Computed values

Crystal  Space group  Functional  Bulk modulus K [GPa]
Ag₂In₂GeS₆  Cc, no. 9  r2SCAN+rVV10  40
La₄AgTe₃  P2/c, no. 13  r²SCAN  54